r²SCAN run on B2 ScPt (space group Pm3̄m) finished: ρ = 11.25 g/cc, cohesive energy = 6.16 eV atom⁻¹, DOS(EF) = 0.543 per eV per atom
r²SCAN+rVV10 run on monoclinic Ru₂AgP₃ (space group P2₁/m) finished: ρ = 7.59 g/cc, ΔE vs. competing phases = 83 meV/atom, cohesive energy = 5.01 eV atom⁻¹, DOS(EF) = 0.17 per eV per atom
GGA-PBEsol run on orthorhombic Zr₃O (space group Cmc2₁) finished: ρ = 6.89 g/cc, ΔE vs. competing phases = 50 meV/atom, DOS(EF) = 0.66 per eV per atom
r²SCAN+rVV10 run on orthorhombic AgAsSe₃ (space group Cmce) finished: ρ = 5.29 g/cc, ΔE vs. competing phases = 44 meV/atom, cohesive energy = 2.94 eV atom⁻¹
r²SCAN run on triclinic Ga₃C (space group P1̄) finished: ρ = 5.42 g/cc, ΔE vs. competing phases = 42 meV/atom, cohesive energy = 3.99 eV atom⁻¹, DOS(EF) = 0.17 per eV per atom
r²SCAN+rVV10 run on monoclinic ErYO₂(SeO₄) (space group P2₁/c) finished: ρ = 6.27 g/cc, ΔE vs. competing phases = -3 meV/atom
r²SCAN run on Ba2HfReN5 (space group P21/c) finished: ρ = 7.51 g/cc, ΔE vs. competing phases = 51 meV/atom, cohesive energy = 5.72 eV atom⁻¹
r²SCAN run on orthorhombic Ba₅(BO₃)₃Br (space group C222₁) finished: ρ = 4.96 g/cc, ΔE vs. competing phases = -3 meV/atom, cohesive energy = 6.10 eV atom⁻¹
r²SCAN run on rhombohedral YNbF₆ (space group R3) finished: ρ = 4.67 g/cc, ΔE vs. competing phases = 129 meV/atom, cohesive energy = 5.65 eV atom⁻¹
r²SCAN+U run on Ga3MoO6 (space group R-3) finished: ρ = 6.52 g/cc, ΔE vs. competing phases = 23 meV/atom
r²SCAN run on orthorhombic Sr₂NiGa₅Si (space group Amm2) finished: ρ = 5.62 g/cc, ΔE vs. competing phases = 50 meV/atom, cohesive energy = 3.50 eV atom⁻¹, DOS(EF) = 0.33 per eV per atom
r²SCAN+rVV10 run on cubic SiO₂ (space group I4̄3m) finished: ρ = 1.81 g/cc, ΔE vs. competing phases = 41 meV/atom, cohesive energy = 6.52 eV atom⁻¹ [measured: SiO2 (hexagonal quartz-like): density 2.65 g/cm³; SiO2 (phase not stated): cohesive energy 6.25 eV per atom (from heats of formation and atomization)]
r²SCAN+U run on monoclinic Zn₂Ti₂O₅ (space group C2/m) finished: ρ = 4.75 g/cc, ΔE vs. competing phases = 54 meV/atom
r²SCAN run on SrPdBi2 (space group P21/m), no spin finished: ρ = 8.83 g/cc, cohesive energy = 3.27 eV atom⁻¹, DOS(EF) = 0.461 per eV per atom
r²SCAN+rVV10 run on PtP2 (space group R-3m) finished: ρ = 8.26 g/cc, cohesive energy = 4.92 eV atom⁻¹, DOS(EF) = 0.102 per eV per atom [measured: PtP2 (Pa-3): density 9.238 g/cm³ (300 K)]
r²SCAN+rVV10 run on Zn2CrS4 (space group C2/m) finished: ρ = 3.61 g/cc, ΔE vs. competing phases = 144 meV/atom, cohesive energy = 3.59 eV atom⁻¹